Simulation summary

When the oxidative addition reaction Co(CO)3 + Cl2 → CoCl2(CO)3 in the gas phase is calculated with collision theory for hard spheres 5 Å across (remark: not checked against measurements; no saddle was found, and the real rate may be far lower; may be far slower at low pressure), the log10 of an upper bound on the rate constant in cm³ molecule⁻¹ s⁻¹ (100 °C, high-pressure limit) is -9.5, the log10 of an upper bound on the rate constant in cm³ molecule⁻¹ s⁻¹ (200 °C, high-pressure limit) is -9.4, the log10 of an upper bound on the rate constant in cm³ molecule⁻¹ s⁻¹ (300 °C, high-pressure limit) is -9.4 and the log10 of an upper bound on the rate constant in cm³ molecule⁻¹ s⁻¹ (400 °C, high-pressure limit) is -9.4.

We ran r2SCAN+rVV10//rev-vdW-DF2 on CH3 adsorbed on the silicon-terminated (112) face of tetragonal WSi2 already carrying 14.5 silicon adatoms per square nanometer (simulation cell of 1.24 nm² in the surface plane) (remark: the same calculation in rev-vdW-DF2 missed its lab check on clean surfaces; the surface itself rearranges; an adsorbed state may be short-lived; the search may have missed a lower arrangement of the layer) and found that its adsorption energy (negative if bound) is -3.08 eV and its change in adsorption energy from the clean surface (positive if weaker) is -0.21 eV.

We ran r2SCAN+rVV10 on the reaction Ga(OiPr)3* + 3 H* (on O) → Ga vacancy holding 3 H + Ga(OiPr)3(g) at a top Ga atom (originally bonded to 3 O) on bare β-Ga2O3(010) (1.37 nm² cell) (remark: not checked against measurements; the surface is metastable, as it has a lower form) and found that its desorption energy of the etch product is 5.02 eV.

When the reaction SiH2Cl2* → SiHCl2* + H* on Ru/Si-terminated CsCl-type RuSi(110) with 6.2 CO per nm² preadsorbed (simulation cell of 0.97 nm² in the surface plane) is calculated with RPBE//rev-vdW-DF2 (remark: not checked against measurements), the reaction energy (each species adsorbed separately) is -0.26 eV.

When the reactant complex of the protolysis reaction CoCl2 + CH3CH(CH3)OH → Co(CH3CH(CH3)O)Cl + HCl in the gas phase (quartet state) is calculated with PW6B95-D3(BJ)//ωB97X-D3(BJ) (remark: not checked against measurements), the enthalpy at 298 K relative to the separated reactants is -95.0 kJ/mol.

We ran r2SCAN ΔSCF on HSE06 geometries on an O atom (bonded to 3 Zr at 2.05 to 2.11 Å; 3.4 Å from the defect's centre; 4.9 Å into the amorphous ZrO2 from the interface) at interstitial H (charge +1; 4.1 Å into the amorphous ZrO2 from the interface) in a stack of a-ZrO2 on a-Al2O3 (remark: atoms' shifts narrowly missed their lab check; one small model of the interface) and found that its core-level O 1s binding-energy shift (relative to the same atom without the defect) is 0.18 eV.

When an O atom (neighbours Ga at 1.90 Å (which has 3 O), In at 2.12 Å (5 O), In at 2.47 Å (6 O); 3.36 Å from the defect) at an O vacancy holding one H (charge 0; as H on metal; the missing O was bonded to 3 In; nearest metals In at 1.9 Å, In at 2.3 Å, In at 2.8 Å, In at 3.1 Å and Ga at 3.1 Å) in a-In–Ga–Zn–O with cation ratio In:Ga:Zn = 4:1:1 is calculated with r2SCAN (remark: not checked against measurements; a learned potential made the glass; the structure isn't a minimum in HSE06; this form is never the stable one in HSE06), the isotropic ¹⁷O hyperfine coupling is -68.0 MHz, the principal ¹⁷O hyperfine value (smallest in size) is -50.0 MHz, the principal ¹⁷O hyperfine value (middle in size) is -50.0 MHz and the principal ¹⁷O hyperfine value (largest in size) is -103 MHz.

When the reaction Ir(EtCp)(CO)2* → Ir(EtCp)(CO)* + CO* on Ir(111) precovered with 5.6 NH per nm² (simulation cell of 1.61 nm² in the surface plane) is calculated with harmonic transition-state theory on rev-vdW-DF2 (remark: this method missed its lab check on clean surfaces' barriers; the layer has a lower arrangement that the search missed; the barrier may be too high, as the path starts above the reactants' lowest state; the layer rearranges into a higher form than its reference, and a lower one may exist; the search may have missed a lower arrangement of the layer; may be too fast, as any rise to the separated fragments isn't counted), the log10 of the reaction probability per collision from the gas (300 °C, if the layer doesn't block it) is 0.0.

We ran PBEsol ΔSCF on r2SCAN+rVV10 geometries on a C atom (bonded to 2 H, N and C; one of 2 alike) of intact adsorbed HNEt2 on HfO2(-111) (monoclinic, hydroxylated, 2.3 terminal OH nm⁻² + 2.3 bridging OH nm⁻²) (at a coverage of 0.76/nm²) (remark: its lab check passed, but had no case like this) and found that its core-level C 1s binding energy (from the vacuum level of the adsorbate-free surface, calibrated to one measured line) is 290.70 eV.

When an added Si atom in Ni3Si in Pm-3m (having taken the site of one Ni, which it pushed off) is calculated with PBEsol + dilute-defect thermodynamics (remark: not checked against measurements; may not be converged with the cell's size), the effective formation energy at low temperature (stoichiometric crystal) is 4.52 eV.

When EtOH adsorbed on α-quartz SiO2(0001) with 9.7 F per nm² (molecular adsorption, coverage 0.70 nm⁻²) is calculated with r2SCAN+rVV10, the net Bader charge on the adsorbate is 0.05 e and the vacuum level shift on adsorption is -0.78 eV.

We ran harmonic transition-state theory on r2SCAN+rVV10//rev-vdW-DF2 on the surface reaction CH3CH2OH_ads → CH3CHOH_ads + H_ads on Mo(110) with 3.6 × 10¹⁴ cm⁻² of preadsorbed PF3 (simulation cell of 1.12 nm² in the surface plane) (remark: the same calculation in rev-vdW-DF2 missed its lab check on clean surfaces' barriers; any barrier to entering the layer is left out) and found that its log10 of the reaction probability per collision from the gas (300 °C, if the layer doesn't block it) is 0.0.

We ran PBEsol at r2SCAN's lattice on aluminum-site hafnium paired with the hydrogen interstitial in θ-Al2O3 in No. 12 (defect charge -2, Cs point symmetry) and found that its mean distance from H to 2 Al neighbours (for the defect's H, 100-site cell, one k-point) is 1.777 Å.

When the TS for inward diffusion of S at Si-terminated Mo3Si(110) (1.5 × 10¹⁴ S atoms/cm², between the preferred subsurface site in the top 2.15 Å and the preferred site 2.15–4.3 Å deep) is calculated with rev-vdW-DF2, the height of S above the clean surface's top atoms is -2.92 Å, the distance from S to the nearest Si is 2.00 Å, the distance from S to the nearest Mo is 2.19 Å and the Bader charge of S is -1.36 e.

We ran ωB97X-D3(BJ) on gaseous Zr(NCO)(NMe2)3 (name: tris(dimethylamido)(isocyanato)zirconium) and found that its Hirshfeld charge on the Zr atom is 0.70 e, its Hirshfeld charge on the isocyanato ligand is -0.38 e and its Hirshfeld charge on each dimethylamido ligand is -0.11 e.

We ran HSE06 on Pt migration by the interstitial mechanism in cubic Sc2O3 in Ia-3 (path: the lowest for long-range travel, charge +2) (remark: not checked against measurements) and found that its migration barrier is 1.32 eV.

We ran rev-vdW-DF2 with spin-orbit coupling on monolayer boron phosphide on a polar monolayer of CuInP2Se6 (2×2 on 1×1 cells, the polar layer strained to fit, the polar layer's dipole away from boron phosphide, which lies on its side without the Cu) (remark: not checked against measurements) and found that its valence band maximum relative to the vacuum above (at K in the supercell's folded zone) is -5.323 eV, its share of the valence band maximum on layer 1 from the bottom is 9 %, its share of the valence band maximum on layer 2 from the bottom is 91 %, its conduction band minimum relative to the vacuum above (at Γ in the supercell's folded zone) is -4.840 eV, its share of the conduction band minimum on layer 1 from the bottom is 98 % and its share of the conduction band minimum on layer 2 from the bottom is 2 %.

When thermal ALD of Ni on Ni(111) from Ni(EtCp)2, then NH3, then H2 (doses: 10 Pa for 2 s then 100 Pa for 10 s then 100 Pa for 10 s, with 5 s purges) is calculated with a mean-field microkinetic model on rev-vdW-DF2 (worse than guessing on published processes) (remark: this model missed its lab check; the model has no sink for the precursor's carbon, so any that stays limits growth; rests on which adsorbates are assumed to crowd each other; the precursor may go on decomposing, so the real window may end far lower; the film may be impure), the lowest temperature of the ALD window (scanned from 50 to 400 °C) is 375 °C.

When TiO2 (α-PbO2 prototype, 16 f.u.) with 1 Y-for-Ti and 1 V-for-Ti substitutions (most stable arrangement identified, cell fully relaxed at 0 GPa) is calculated with LDA (remark: the same calculation in r2SCAN+rVV10 missed its lab check; the rutile cell can't hold a distortion that may lower it; these methods wrongly put other TiO2 phases below rutile; the α-PbO2-type cell's phonons weren't tested), the energy relative to the rutile phase is -43.8 meV per formula unit.

We ran r2SCAN on LiF in Fm-3m (in tension along [111], other stresses relaxed) (remark: past the first instability in r2SCAN) and found that its lowest phonon frequency (over a small supercell's wavevectors without the translations, negative if imaginary, at 17.5% tensile strain) is 1.08 THz, its lowest phonon frequency (over a small supercell's wavevectors without the translations, negative if imaginary, at 20% tensile strain) is -2.49 THz, its lowest phonon frequency (over a small supercell's wavevectors without the translations, negative if imaginary, at 22.5% tensile strain) is -4.53 THz, its lowest phonon frequency (over a small supercell's wavevectors without the translations, negative if imaginary, at 25% tensile strain) is -5.47 THz and its lowest phonon frequency (over a small supercell's wavevectors without the translations, negative if imaginary, at 40% tensile strain) is -9.92 THz.

We ran r2SCAN on Ti-substituted Hf0.75Zr0.25O2 (monoclinic, P21/c) with a Ti cation fraction of 3.12% (zero pressure, one Hf23Zr8TiO64 SQS) (remark: not checked against measurements) and found that its mean optical permittivity is 4.69.

We ran optB88-vdW//rev-vdW-DF2 on the reaction Co(CO)(NO)* → Co(NO)* + CO* on Al/Co-terminated CoAl(110) precovered with 11.0 O per nm² (0.91 nm² cell) (remark: the same calculation in rev-vdW-DF2 missed its lab check on clean surfaces' barriers; the surface itself rearranges; the layer rearranges into a higher form than its reference, and a lower one may exist; the program warned about an electronic state) and found that its reverse activation barrier from the separately adsorbed products is 0.99 eV.

When nickel cluster (n = 4) on a monolayer MoTe2 support (most favorable adsorption geometry found, cluster unreacted with the surface) is calculated with HSE06+D3(BJ)//r2SCAN+rVV10 (remark: the same calculation in r2SCAN+rVV10 missed its lab check; an atom lies within the surface; includes the cost of raising sunken adatoms to the surface; rests on an intact structure that is metastable against reacting with the surface; the flat form isn't level), the binding energy per atom against isolated adatoms (positive if bound) is -0.29 eV.

We ran r2SCAN molecular dynamics on a recoiling P atom in InP in F-43m (bonded to 4 In, 144-atom cell at 0 K, kicked along [0.17 -1 0.01], 48° from pointing at a bonded neighbour, on a line that passes 1.7 Å from the In atom 4.6 Å ahead) and found that its greatest kinetic energy of any other atom (after a recoil of 17.2 eV) is 1.9 eV.

We ran LAK on r2SCAN geometries on an O atom (bonded to 1 In and 2 Ga; 2.85 Å from the defect) at interstitial H (charge -1; as a hydroxyl; nearest metals Ga at 2.4 Å, Ga at 2.8 Å, Zn at 2.8 Å, In at 2.9 Å and In at 3.1 Å) in amorphous In-Ga-Zn oxide (In:Ga:Zn = 2:3:1) (remark: such values missed their lab check; a learned potential made the glass; it may ionize in a larger cell; metals trap two of the electrons, and in HSE06 such forms are almost never as stable as charge +1; includes a lasting rearrangement of the glass) and found that its quadrupole coupling C_Q of ¹⁷O is 5.06 MHz.

When polar o-HfO2 with 6.25% of the cations replaced by Ti ((001) film with ε_xx = ε_yy = 0% in the film plane, one Hf30Ti2O64 SQS supercell, homogeneous reversal via space group Pbcm, O atoms traversing the cation planes) is calculated with r2SCAN (remark: the same calculation in r2SCAN+rVV10 missed its lab check; real films switch at far lower fields), the intrinsic coercive field from the path's steepest slope (forward) is 17.6 MV/cm and the intrinsic coercive field from the path's steepest slope (backward) is 17.7 MV/cm.

When a substitutional platinum dopant in diamond (C) (most favourable atomic arrangement for each defect charge) is calculated with DD-r2SCAN, the lowest principal value of the elastic dipole (positive if it expands the crystal) (charge +1, Fermi level at the valence band top) is 36.1 eV, the middle principal value of the elastic dipole (positive if it expands the crystal) (charge +1, Fermi level at the valence band top) is 36.1 eV and the highest principal value of the elastic dipole (positive if it expands the crystal) (charge +1, Fermi level at the valence band top) is 49.6 eV.

When the reaction Mg* + 2 F* + 2 CH3OH(g) → Mg vacancy + Mg(OCH3)2(g) + 2 HF(g) at a top Mg atom (originally bonded to 5 F) on (110) MgF2 surface (lateral cell area of 1.58 nm²) is calculated with RPBE//r2SCAN+rVV10 (remark: r2SCAN+rVV10 missed its lab check on which materials etch), the overall reaction energy per atom removed is 5.81 eV.

When a Ge DB (Ge_2Si back-bonded) near SiO2/relaxed Si0.25Ge0.75(001) (0.5 Å into the Si0.25Ge0.75 from interface 2, total charge -1, reaction: Ge-H + H in a bond of the channel → bare Ge + H2) is calculated with r2SCAN (remark: one path at one site in one model; the bonds that change differ from those named; the products have a lower arrangement; the same calculation in HSE06 missed its lab check), the reverse barrier is 0.28 eV and the reaction energy (final less initial state) is 0.74 eV.

We ran RPBE//rev-vdW-DF2 on atomic H on Si-terminated NiSi2(111) with 2.6 Si per nm² preadsorbed (simulation cell of 1.15 nm² in the surface plane) (remark: the same calculation in rev-vdW-DF2 missed its lab check on clean surfaces) and found that its formation energy (against H2(g)) is -0.29 eV and its change in adsorption energy from the clean surface (positive if weaker) is -0.07 eV.

We ran transition-state theory with Eckart tunneling on ωB97M-V//ωB97X-D3(BJ) on the gas-phase abstraction reaction of Pt(CH3)2(CO)2 with CH3 to give Pt(CH2)(CH3)(CO)2 and CH4 (remark: not checked against measurements) and found that its log10 of the rate constant in cm³ molecule⁻¹ s⁻¹ (100 °C, high-pressure limit) is -19.0, its log10 of the rate constant in cm³ molecule⁻¹ s⁻¹ (200 °C, high-pressure limit) is -17.9, its log10 of the rate constant in cm³ molecule⁻¹ s⁻¹ (300 °C, high-pressure limit) is -17.1 and its log10 of the rate constant in cm³ molecule⁻¹ s⁻¹ (400 °C, high-pressure limit) is -16.5.

When the reaction In(NMe3)* + NMe3(g) → In(NMe3)2* at a top In atom (originally bonded to 6 F) on (01-12) InF3 surface (lateral cell area of 1.17 nm²) is calculated with r2SCAN+rVV10 (remark: not checked against measurements; a state may be metastable), the reaction energy of the ligand's uptake is 0.20 eV.